Simulation summary

At the r2SCAN+rVV10 level, a vacuum-separated HfO₂ (210) slab containing 5 cation planes and constructed from the antipolar orthorhombic structure (space group Pbca) (orientation given in the axes of a 10.0 × 5.2 × 5.0 Å cell, both faces clean) (remark: not checked against measurements) shows a bond length averaged over cation layer 1 counting inward from the surface with the higher vacuum level E_vac of 2.040 Å, a bond length averaged over cation layer 2 counting inward from the surface with the higher vacuum level E_vac of 2.135 Å, a bond length averaged over cation layer 3 counting inward from the surface with the higher vacuum level E_vac of 2.129 Å, a bond length averaged over cation layer 4 counting inward from the surface with the higher vacuum level E_vac of 2.128 Å and a bond length averaged over cation layer 5 counting inward from the surface with the higher vacuum level E_vac of 2.061 Å.